SCAN+rVV10 predicts that a neutral Te vacancy defect (Vac_Te) in monoclinic Pt2Se3Te [P2/m] (24-site supercell) has a density of states within about 0.4 eV of the Fermi level of 0.290 states/eV per atom.
HISS predicts that cubic ScCu6O8 [Fm-3m] has a density of states within about 0.4 eV of the Fermi level of 0.326 states/eV per atom.
DFT (LDA) gives monoclinic Cu2RhSe4 [P2/m] a density of states within about 0.4 eV of the Fermi level of 0.438 states/eV per atom.
r²SCAN+SOC gives Bi replacing Ge (Bi_Ge) in L12 Ni3Ge [Pm-3m] (substituted fraction x = 1/8) a density of states within about 0.4 eV of the Fermi level of 0.624 states/eV per atom.
DFT-HSE06 gives C replacing P (C_P) in hexagonal Ga2AlN2P [P63mc] (substituted fraction x = 1/6) a density of states within about 0.4 eV of the Fermi level of 0.051 states/eV per atom.
r²SCAN+rVV10 gives tetragonal TiMnCu4Ga2 [P4/mmm] a density of states within about 0.4 eV of the Fermi level of 0.332 states/eV per atom, a spin polarisation near the Fermi level of 9.84 % and a largest spin moment on one atom of 3.929 μB.
r²SCAN+SOC predicts that a neutral In vacancy defect (Vac_In) in tetragonal MgIr2In [P4/mmm] (32-site supercell) has a density of states within about 0.4 eV of the Fermi level of 0.572 states/eV per atom.
DFT-HSE06 predicts that Pt3In [C2/m] has a density of states within about 0.4 eV of the Fermi level of 0.444 states/eV per atom.